First-principles data

beta-trisilicon tetranitride, C-H pair (C_Si–H_i), charge 0, spin 1/2, about Cs symmetry, nucleus: Si with 4 N at 1.72 to 1.80 Å, 2.93 Å from the atom with the most spin, mean of 2 alike by HSE06 (remark: this charge is never the stable one; the isotropic part lacks core polarization) → eigenvalue of A(²⁹Si) closest to zero -33.2 MHz, intermediate-magnitude principal value of the ²⁹Si hyperfine tensor -34.2 MHz, largest-magnitude principal value of the ²⁹Si hyperfine tensor -42.1 MHz
amorphous indium gallium oxide with an atomic In:Ga ratio of 2:1, O atom (bonded to 3 In; 3.04 Å from the defect) at an O vacancy (charge 0; the missing O was bonded to 4 In; nearest metals In at 1.9 Å, In at 2.1 Å, In at 2.2 Å, In at 2.6 Å and In at 3.6 Å) by HSE06 on r²SCAN geometries (remark: such values missed their lab check; a learned potential made the glass; it may ionize in a larger cell) → C_Q(¹⁷O) 5.65 MHz
antiparallel bilayer of MoSi2N4 in AbBcBbA BaAcAaB stacking, anion positions in capital letters, lowest atomic plane first by rev-vdW-DF2 (remark: not checked against measurements) → rigid-layer shear mode frequency 24.0 cm^-1, out-of-plane rigid-layer mode frequency 34.2 cm^-1
clean W(110), reaction AlMe3 → AlMe2* + Me* (AlMe3 = trimethylaluminium) at a full inhibitor layer of bis(dimethylamino)dimethylsilane (bound by SiMe2(NMe2)2 → SiC4H12N* + C2H6N*; 1.3 per nm²), less one molecule per cell,, surface cell area 1.48 nm² by r²SCAN+rVV10 (remark: not checked against measurements; from a constrained structure, not a true saddle) → ΔE‡ relative to the separated reactants -2.02 eV, surface reaction barrier starting from the adsorbed state 0.18 eV
fluorinated (0001)-oriented alpha-phase Al2O3, fluorine areal density 15.3×10¹⁴ cm⁻², reaction Al* + 3 F* + NH3(g) → Al vacancy + AlF3(NH3)(g) at a top Al atom (originally bonded to 3 O and 3 F), 1.37 nm² supercell by r²SCAN+rVV10 (remark: not checked against measurements) → ΔE_overall per atom removed 2.98 eV
gaseous MnO3⁺, triplet, rearranged, cation of: manganese trioxide by ωB97X-D3(BJ) → distance between the closest pair of manganese and oxygen atoms 1.555 Å
amorphous SiO2 surface with an OH density of 4.1 nm⁻², reaction Mo(CO)6 → Mo(CO)5* + CO at a full inhibitor layer of 1,2,4-triazole (bound by triazole + OH* → C2H2N3* + H2O; 3.4 per nm²), at a gas pressure of 10 Pa, in a 1.45 nm² simulation cell by transition-state theory on r²SCAN+rVV10 (remark: not checked against measurements; one patch of a glass that a learned potential made; the slab has a lower form; with estimated vibrations) → log10(ν / s⁻¹) of the reaction out of the adsorbed state at 250 °C 12.1, log10(k/s⁻¹) from the adsorbed state at 250 °C -5.0
the aqueous cleavage of the Si-C bond of SiF3-CH3 (a cluster model of a low-k organosilicate) by NH2O⁻, 3 further explicit waters, etchant at 1 mol/L, associative path by r²SCAN-D4/SMD//B3LYP-D4 (remark: this method missed its lab check; the change with temperature is unreliable) → log10 k (Eyring, per bond, k in s⁻¹, 80 °C, 1 M etchant) -5.3
titanium mononitride (TiN) in Fm-3m, Zn impurity, chemical-potential range limited by precipitation of the pure elements or by vacancies forming spontaneously, without other compounds as competing phases by r2SCAN (remark: this method missed its lab check) → equilibrium activation energy Q for diffusion via N vacancies in the Ti-rich limit, measured from its lowest-energy site 4.18 eV, equilibrium activation energy for diffusion by the N vacancy mechanism, relative to its most stable site (N-rich limit) 10.83 eV
the gas-phase dissociative ionization e⁻ + PCl2(SH) → PCl2 + SH⁺ + 2 e⁻ by ωB97M-V//ωB97X-D3(BJ) (remark: not checked against measurements) → reaction threshold energy from thermochemistry at 0 K 13.05 eV
HCl on clean hexagonal La2O3(0001), coverage 0.83 per nm², reacted: split into Cl (on La) and H (on O), 1 Cl-H bond opened by rev-vdW-DF2//r²SCAN+rVV10 (remark: not checked against measurements; other products may be lower) → reactive adsorption energy E_ads vs. gas-phase adsorbate (more negative = stronger binding) -1.69 eV
hydroxylated monoclinic HfO2(001), with 7.6 bridging OH per nm², reaction O-H* + GaMe3 → O-GaMe2* + CH4 (first ligand exchange), 1.06 nm² cell by r²SCAN+rVV10 (remark: this method missed its lab check on barriers) → E_act (adsorbed reactants → TS) 0.61 eV, saddle-point energy relative to the reactant asymptote -0.60 eV, back-reaction barrier from the surface-bound products 0.85 eV, overall E_a (max. rise from any state to a later state, incl. desorption) 0.61 eV